compound, symmetry, case, theory, remark, result, expt.
magnesium stannide, "P-62m, no. 189", -, LDA, -, heat of formation -0.10 eV per atom, "Mg2Sn (antifluorite, Fm-3m): formation enthalpy -76.57 kJ/mol, or -0.2645 eV/atom (300 K)"
ordered Ga2Te2.5S0.5, "P1, no. 1", -, PET-OMAD-S (machine-learned potential), -, heat of formation -0.32 eV per atom, -
rock-salt MgSe, Fm-3m, -, PBE0@PBE, -, theoretical energy band gap 3.34 eV, "MgSe (zincblende, F-43m): band gap 4.0 eV"
ordered Zn0.5Cd0.5O, "P4/mmm, no. 123", -, LDA, -, DOS within ~0.4 eV of EF 0.043 states/eV per atom, -
ordered ZnSe0.4Te0.6, "R3m, no. 160", -, Stillinger-Weber (force field), -, lowest Γ-point phonon frequency excluding acoustic modes (imaginary reported as negative) 35.52 cm-1, -
InScO3, "P3m1, no. 156", -, MACE-MPA-0+D3(BJ) (machine-learned potential), -, cell volume per atom 11.9 A^3/atom, -
monoclinic KO3Cl, -, "(010) surface plane, slab thickness = 5.6 Å", LDA, -, CBM depth below vacuum 1.70 eV, -
Ba3Sr3PbSnO2, "P-4m2, no. 115", -, PBE, doubtful: it includes the strain energy of another functional's geometry, energy relative to the composition-weighted average of Sr6PbSnO2 and Ba6PbSnO2 in their P4/mmm forms 16.21 meV atom⁻¹, -
HfZrV4H8, "I-4, no. 82", -, PET-OMat-S (machine-learned potential), -, cell volume per atom 8.3 A^3/atom, -
CdZn2O3, "P6_3mc, no. 186", "As_O (next to 3 Cd and 1 Zn), 1-in-18 replacement", r2SCAN, -, a 3.341 angstrom; c-axis lattice parameter 16.99 angstrom; avg. dopant–NN distance (4 neighbors) 2.499 angstrom; change in average atomic volume 2.964 %, -
Zr2TiNbN4, "C2/m, no. 12", "(010) surface plane, slab thickness = 7.9 Å", PBE, -, mean nearest-neighbor separation 2.098 angstrom; film thickness measured between the outermost atomic centers 6.218 angstrom; minimum nearest-neighbour distance 1.980 angstrom, -
AuAg2, "Cm, no. 8", "Vac_Au^{×} (site 2 of 4), 36-atom supercell", PBEsol, doubtful, DOS within ~0.4 eV of EF 0.254 states/eV per atom, -
8H-zinc sulfide, -, "Te_S (site 1 of 4), 1-in-24 replacement", PBE, -, substitution energy E_sub 1.13 eV, -
FeCoNi, "Imm2, no. 44", "B_i^{×}, 27-atom supercell", r2SCAN, -, DOS within ~0.4 eV of EF 0.767 states/eV per atom; spin polarization near EF -62.55 %; net spin magnetic moment per cell 43.2 Bohr magnetons; max. atomic spin moment ms 2.784 Bohr magnetons, -
BiSbSeTe2, "R3m, no. 160", -, PBE+D3(BJ), -, cell volume per atom 30.4 A^3/atom, -
arsenic triiodide, "R-3, no. 148", -, PBE0, -, theoretical energy band gap 3.38 eV, "band gap 2.54 eV (single crystal, linear extrapolation to 0 K)"